Simulation summary

AgNSr2 (space group Cmcm) | r2SCAN | field gradient Vzz (Ag): 4.80 ×10²¹ V/m² | field gradient's asymmetry (Ag): 0.98 | field gradient Vzz (N): -0.80 ×10²¹ V/m² | field gradient's asymmetry (N): 0.47 | quadrupole coupling size (N): 0.397 MHz | highest NQR line (N): 0.344 MHz
TiV3N4 (space group Pm-3m) | r2SCAN | field gradient Vzz (Ti): -0.20 ×10²¹ V/m² | field gradient's asymmetry (Ti): 0.00 | quadrupole coupling size (Ti): 1.18 MHz | highest NQR line (Ti): 0.252 MHz | field gradient Vzz (V): -1.36 ×10²¹ V/m² | field gradient's asymmetry (V): 0.96
BaCoRuGe2 (space group I-4m2) | r2SCAN | field gradient Vzz (Ge): 7.92 ×10²¹ V/m² | field gradient's asymmetry (Ge): 0.74 | quadrupole coupling size (Ge): 37.6 MHz | highest NQR line (Ge): 5.98 MHz
Pd2RhSr8 (space group C2/m) | r2SCAN+rVV10 | field gradient Vzz (Rh): 2.14 ×10²¹ V/m² | field gradient's asymmetry (Rh): 0.56 | field gradient Vzz (Pd): 6.25 ×10²¹ V/m² | field gradient's asymmetry (Pd): 0.55 | quadrupole coupling size (Pd): 99.7 MHz | highest NQR line (Pd): 28.4 MHz
Ga3Nb2Ni (space group P6_3/mmc) | r2SCAN | field gradient Vzz (Nb): -2.43 ×10²¹ V/m² | field gradient's asymmetry (Nb): 0.00 | quadrupole coupling size (Nb): 18.8 MHz | highest NQR line (Nb): 3.14 MHz | field gradient Vzz (Ni): 1.32 ×10²¹ V/m² | field gradient's asymmetry (Ni): 0.00
O6Ta2Ti (space group C2/m) | r2SCAN+U | field gradient Vzz (Ti): 3.60 ×10²¹ V/m² | field gradient's asymmetry (Ti): 0.17 | quadrupole coupling size (Ti): 21.5 MHz | highest NQR line (Ti): 4.60 MHz
Na2Se3Tl2 (space group C2/m) | r2SCAN+rVV10 | field gradient Vzz (Na): 1.11 ×10²¹ V/m² | field gradient's asymmetry (Na): 0.02 | quadrupole coupling size (Na): 2.80 MHz | highest NQR line (Na): 1.40 MHz | field gradient Vzz (Tl): -22.0 ×10²¹ V/m² | field gradient's asymmetry (Tl): 0.24
tulameenite (CuFePt2) | r2SCAN | field gradient Vzz (Fe): -3.45 ×10²¹ V/m² | field gradient's asymmetry (Fe): 0.00 | field gradient Vzz (Cu): -1.50 ×10²¹ V/m² | field gradient's asymmetry (Cu): 0.00 | quadrupole coupling size (Cu): 7.96 MHz | highest NQR line (Cu): 3.98 MHz